Simulation summary

- rhombohedral Zn3CdO4 in R3m, No. 160, Li_{Zn} (site 2 of 3), 1 in 12: GGA-PBEsol (remark: doubtful: it includes the strain energy of another functional's geometry) substitution energy 0.48 eV
- cubic Laves phase Ir2Y, Cu_{Ir}, 1 in 16: LDA (remark: doubtful: it includes the strain energy of another functional's geometry) substitution energy 0.55 eV
- triclinic Al4BAs4Sb in P1, No. 1, Pb_{Al} (site 1 of 4), 1 in 12: rev-vdW-DF2 substitution energy 1.96 eV
- monoclinic Ni2Pd2SiGe3 in Pm, No. 6, As_{Si}, 1 in 4: r2SCAN+rVV10 (remark: doubtful: it includes the strain energy of another functional's geometry) substitution energy 0.41 eV
- rhombohedral NbTaLi2O6 in R-3, No. 148, W_{Ta}, 1 in 4: optB88-vdW (remark: doubtful: it includes the strain energy of another functional's geometry) substitution energy 3.04 eV
- cubic Cu4ScY3 in Im-3m, No. 229, Sr_{Sc}, 1 in 4: RPBE (remark: doubtful: it includes the strain energy of another functional's geometry) substitution energy 0.57 eV
- B6P in R-3m, Si substituting for B (next to 5 B and 1 P), 1 in 24: GGA-PBE substitution energy 3.73 eV
- PtCuAl4 in P4/mmm, Co substituting for Cu, 1 in 4: SCAN (remark: doubtful: it includes the strain energy of another functional's geometry) substitution energy -0.12 eV
- ZrO2 in Pca21, S substituting for O (3-fold site), 1 in 16: GGA-PBEsol substitution energy 4.63 eV
- GaAl3As4 in P1, Mg substituting for Ga, 1 in 4: PBE+D3(BJ) (remark: doubtful: it includes the strain energy of another functional's geometry) substitution energy 0.67 eV
- CuAu-ordered GaAlN2, Ge_{N}, 1 in 16: PET-OMat-S (machine-learned potential) substitution energy 6.32 eV
- rhombohedral MoSSe in R3m, No. 160, As_{S}, under -3% of biaxial strain in the (0001) plane (on the ordered crystal's own axes), 1 in 12: PBE+D3(BJ) substitution energy 2.11 eV
- alpha-Mg3Bi2 in P-3m1, Sb substituting for Mg (6-fold site), 1 in 18: SCAN (remark: doubtful: it includes the strain energy of another functional's geometry) substitution energy 1.32 eV
- hexagonal MoN in P63/mmc, No. 194, Bi_{Mo} (site 1 of 2), 1 in 16: PW91 (remark: doubtful: it includes the strain energy of another functional's geometry) substitution energy 6.24 eV
- trigonal Nb2TaCN2 in P3m1, No. 156, B_{C}, 1 in 4: PET-MAD-S 1.6 (machine-learned potential) substitution energy 1.02 eV
- delta-WN in P-6m2, Nb substituting for W, 1 in 18: LAK (remark: doubtful: it includes the strain energy of another functional's geometry) substitution energy -2.22 eV
- PtBiSb in R3, Pb substituting for Sb (site 2 of 2), 1 in 8: TPSS (remark: doubtful: it includes the strain energy of another functional's geometry) substitution energy 0.66 eV
- trigonal AlIn5As2Sb4 in P3m1, No. 156, S_{Sb} (site 3 of 4), 1 in 16: GGA-PBE substitution energy -0.38 eV
- ZnGaPS in R3m, Se substituting for S, 1 in 7: GGA-PBEsol substitution energy 0.31 eV
- trigonal Zn2SrAs2 in P-3m1, No. 164, Te_{As}, 1 in 12: PET-MAD-S 1.6+D3(BJ) (machine-learned potential) substitution energy 0.03 eV
- trigonal TaHfSe4 in P-3m1, No. 164, As_{Se} (next to 3 Hf), 1 in 16: optB88-vdW substitution energy 1.77 eV
- rhombohedral Al4NiRu in R-3m, No. 166, Pd_{Ru}, 1 in 4: AM05 (remark: doubtful: it includes the strain energy of another functional's geometry) substitution energy -1.18 eV
- monoclinic Mo4S6SeTe in Pm, No. 6, Br_{S} (site 5 of 6), 1 in 12: PET-OMat-S+D3(BJ) (machine-learned potential) substitution energy 0.88 eV
- Al3GaO6 in Cm, Zn substituting for Ga, 1 in 4: r²SCAN (remark: doubtful: it includes the strain energy of another functional's geometry) substitution energy 3.38 eV